DFT results

According to DFT (PBEsol), monoclinic MgCd2ZnSe4 (space group Cm) has a calculated band gap of 0.99 eV.